First-principles data

HfSm3K3S8 [No. 166] / r2SCAN+rVV10 / electron density of states mass: 0.67 m_e / effective density of conduction states at 300 K: 1.4e+19 per cm³ / distance to the next conduction band: 0.31 eV / hole mass: 0.89 m_e / hole density of states mass: 2.0 m_e / effective density of valence states at 300 K: 6.9e+19 per cm³
VAu3Te4 [No. 215] / r2SCAN+rVV10 / electron density of states mass: 5.6 m_e / effective density of conduction states at 300 K: 3.3e+20 per cm³ / distance to the next conduction band: 0.08 eV / hole mass: 0.44 m_e / hole density of states mass: 0.91 m_e / effective density of valence states at 300 K: 2.2e+19 per cm³
C22H24Cl2Cu2F2N4O12 [P-1] / r2SCAN+rVV10 / electron density of states mass: 20 m_e / effective density of conduction states at 300 K: 2.3e+21 per cm³ / distance to the next conduction band of its spin: 0.23 eV / hole density of states mass: 19 m_e / effective density of valence states at 300 K: 2.1e+21 per cm³ / distance to the next valence band of its spin: 0.20 eV
MnBaF5 [No. 19] / r2SCAN+U / electron density of states mass: 15 m_e / effective density of conduction states at 300 K: 1.5e+21 per cm³ / distance to the next conduction band of its spin: 0.00 eV / distance to the conduction bottom of the other spin: 1.92 eV / hole mass: 5.1 m_e / hole density of states mass: 2.8 m_e
AgScSe2O8 [No. 12] / r²SCAN / electron density of states mass: 0.59 m_e / effective density of conduction states at 300 K: 1.1e+19 per cm³ / distance to the next conduction band: 1.06 eV / hole mass: 5.7 m_e / hole density of states mass: 7.1 m_e / effective density of valence states at 300 K: 4.8e+20 per cm³
Ta2Sr3O8 [No. 15] / r²SCAN / electron density of states mass: 4.4 m_e / effective density of conduction states at 300 K: 2.3e+20 per cm³ / distance to the next conduction band: 0.05 eV / hole mass: 8.5 m_e / hole density of states mass: 12 m_e / effective density of valence states at 300 K: 9.8e+20 per cm³
PbCs2F8 [No. 12] / r²SCAN / electron density of states mass: 33 m_e / effective density of conduction states at 300 K: 4.8e+21 per cm³ / distance to the next conduction band: 1.55 eV / hole mass: 24 m_e / hole density of states mass: 16 m_e / effective density of valence states at 300 K: 1.6e+21 per cm³
InY3Rb4O8 [No. 166] / r²SCAN / electron density of states mass: 0.38 m_e / effective density of conduction states at 300 K: 5.9e+18 per cm³ / distance to the next conduction band: 0.76 eV / hole mass: 2.8 m_e / hole density of states mass: 7.0 m_e / effective density of valence states at 300 K: 4.7e+20 per cm³
Li2ThSnBr8 [P-1] / r2SCAN+rVV10 / electron density of states mass: 6.9 m_e / effective density of conduction states at 300 K: 4.6e+20 per cm³ / distance to the next conduction band: 0.08 eV / hole mass: 1.6 m_e / hole density of states mass: 2.7 m_e / effective density of valence states at 300 K: 1.1e+20 per cm³
Sr2NBr [No. 166] / r²SCAN / electron density of states mass: 1.3 m_e / effective density of conduction states at 300 K: 3.7e+19 per cm³ / distance to the next conduction band: 1.67 eV / hole mass: 13 m_e / hole density of states mass: 28 m_e / effective density of valence states at 300 K: 3.8e+21 per cm³
CoMgP2O7 [No. 5] / r2SCAN+U / electron density of states mass: 40 m_e / effective density of conduction states at 300 K: 6.2e+21 per cm³ / distance to the next conduction band of its spin: 0.44 eV / hole mass: 13 m_e / hole density of states mass: 13 m_e / effective density of valence states at 300 K: 1.1e+21 per cm³
C3H10Cl2N2O4 [No. 2] / r2SCAN+rVV10 / electron density of states mass: 3.9 m_e / effective density of conduction states at 300 K: 2e+20 per cm³ / distance to the next conduction band: 0.11 eV / hole mass: 8.2 m_e / hole density of states mass: 6.1 m_e / effective density of valence states at 300 K: 3.8e+20 per cm³
Rb2CuMnS4 [Fddd] / r2SCAN+rVV10 / electron density of states mass: 1.3 m_e / effective density of conduction states at 300 K: 3.6e+19 per cm³ / distance to the next conduction band of its spin: 0.00 eV / distance to the conduction bottom of the other spin: 1.02 eV / hole mass: 0.89 m_e / hole density of states mass: 2.2 m_e
SrLu2F8 [C2/m] / r²SCAN / electron density of states mass: 0.65 m_e / effective density of conduction states at 300 K: 1.3e+19 per cm³ / distance to the next conduction band: 1.06 eV / hole mass: 6.7 m_e / hole density of states mass: 6.7 m_e / effective density of valence states at 300 K: 4.3e+20 per cm³
PtCs2F6 [No. 164] / r²SCAN / electron density of states mass: 11 m_e / effective density of conduction states at 300 K: 8.9e+20 per cm³ / distance to the next conduction band: 0.00 eV / hole mass: 19 m_e / hole density of states mass: 27 m_e / effective density of valence states at 300 K: 3.5e+21 per cm³
In4HgI2Br2 [No. 12] / r2SCAN+rVV10 / electron density of states mass: 1.4 m_e / effective density of conduction states at 300 K: 4.1e+19 per cm³ / distance to the next conduction band: 0.55 eV / hole mass: 0.23 m_e / hole density of states mass: 0.57 m_e / effective density of valence states at 300 K: 1.1e+19 per cm³
V4O7F5 [No. 1] / r2SCAN+U / electron density of states mass: 6.3 m_e / effective density of conduction states at 300 K: 4e+20 per cm³ / distance to the next conduction band of its spin: 0.05 eV / hole density of states mass: 25 m_e / effective density of valence states at 300 K: 3.1e+21 per cm³ / distance to the next valence band of its spin: 1.01 eV
hexagonal GaInO3 / r²SCAN / electron density of states mass: 0.23 m_e / effective density of conduction states at 300 K: 2.7e+18 per cm³ / distance to the next conduction band: 1.92 eV / hole mass: 2.6 m_e / hole density of states mass: 7.8 m_e / effective density of valence states at 300 K: 5.4e+20 per cm³
OsGdRa2O6 [No. 225] / r²SCAN / electron density of states mass: 1.2 m_e / effective density of conduction states at 300 K: 3.1e+19 per cm³ / distance to the next conduction band of its spin: 0.63 eV / hole mass: 2.2 m_e / hole density of states mass: 3.3 m_e / effective density of valence states at 300 K: 1.5e+20 per cm³
MnSO4·H2O [No. 15] / r2SCAN+U / electron density of states mass: 0.52 m_e / effective density of conduction states at 300 K: 9.3e+18 per cm³ / distance to the next conduction band of its spin: 0.41 eV / hole mass: 3.9 m_e / hole density of states mass: 3.9 m_e / effective density of valence states at 300 K: 1.9e+20 per cm³
NaNiAsO4 [R-3] / r2SCAN+U / electron density of states mass: 0.45 m_e / effective density of conduction states at 300 K: 7.7e+18 per cm³ / distance to the next conduction band of its spin: 0.58 eV / hole mass: 11 m_e / hole density of states mass: 11 m_e / effective density of valence states at 300 K: 9.1e+20 per cm³
BiNdCa2O6 [No. 146] / r²SCAN / electron density of states mass: 0.77 m_e / effective density of conduction states at 300 K: 1.7e+19 per cm³ / distance to the next conduction band: 3.15 eV / hole mass: 7.0 m_e / hole density of states mass: 18 m_e / effective density of valence states at 300 K: 1.9e+21 per cm³
AmBa6Cl2F12 [No. 174] / r²SCAN / electron density of states mass: 0.39 m_e / effective density of conduction states at 300 K: 6.1e+18 per cm³ / distance to the next conduction band of its spin: 0.51 eV / distance to the conduction bottom of the other spin: 0.12 eV / hole density of states mass: 21 m_e / effective density of valence states at 300 K: 2.5e+21 per cm³
InLiAs [No. 164] / r²SCAN / electron density of states mass: 0.067 m_e / effective density of conduction states at 300 K: 4.4e+17 per cm³ / distance to the next conduction band: 1.31 eV / hole mass: 0.15 m_e / hole density of states mass: 0.35 m_e / effective density of valence states at 300 K: 5.1e+18 per cm³
NaBa3PaO6 [R-3c] / r²SCAN / electron density of states mass: 32 m_e / effective density of conduction states at 300 K: 4.4e+21 per cm³ / distance to the next conduction band: 0.00 eV / hole mass: 6.1 m_e / hole density of states mass: 13 m_e / effective density of valence states at 300 K: 1.2e+21 per cm³
Pd2PoO4 [No. 88] / r²SCAN / electron density of states mass: 2.7 m_e / effective density of conduction states at 300 K: 1.1e+20 per cm³ / distance to the next conduction band: 0.66 eV / hole mass: 1.3 m_e / hole density of states mass: 8.8 m_e / effective density of valence states at 300 K: 6.6e+20 per cm³
C11H14N2O4 [P21] / r2SCAN+rVV10 / electron density of states mass: 14 m_e / effective density of conduction states at 300 K: 1.3e+21 per cm³ / distance to the next conduction band: 0.00 eV / hole mass: 7.7 m_e / hole density of states mass: 8.0 m_e / effective density of valence states at 300 K: 5.7e+20 per cm³
Ra2BiAmO6 [C2/m] / r²SCAN / electron density of states mass: 5.4 m_e / effective density of conduction states at 300 K: 3.2e+20 per cm³ / distance to the next conduction band of its spin: 0.09 eV / hole mass: 0.79 m_e / hole density of states mass: 0.84 m_e / effective density of valence states at 300 K: 1.9e+19 per cm³
K4W2O6S2·3H2O [C2/c] / r²SCAN / electron density of states mass: 5.7 m_e / effective density of conduction states at 300 K: 3.5e+20 per cm³ / distance to the next conduction band: 0.00 eV / hole mass: 21 m_e / hole density of states mass: 15 m_e / effective density of valence states at 300 K: 1.5e+21 per cm³
Ga2ZnTe4 [No. 111] / r2SCAN+rVV10 / electron density of states mass: 0.41 m_e / effective density of conduction states at 300 K: 6.5e+18 per cm³ / distance to the next conduction band: 0.00 eV / hole mass: 0.53 m_e / hole density of states mass: 2.0 m_e / effective density of valence states at 300 K: 6.9e+19 per cm³
Sc2O2Se [P63/mmc] / r²SCAN / electron density of states mass: 1.3 m_e / effective density of conduction states at 300 K: 3.6e+19 per cm³ / distance to the next conduction band: 0.22 eV / hole mass: 0.77 m_e / hole density of states mass: 1.6 m_e / effective density of valence states at 300 K: 5.1e+19 per cm³
ZnAl10O16 [R3m] / r²SCAN / electron density of states mass: 0.41 m_e / effective density of conduction states at 300 K: 6.6e+18 per cm³ / distance to the next conduction band: 2.09 eV / hole mass: 7.4 m_e / hole density of states mass: 13 m_e / effective density of valence states at 300 K: 1.2e+21 per cm³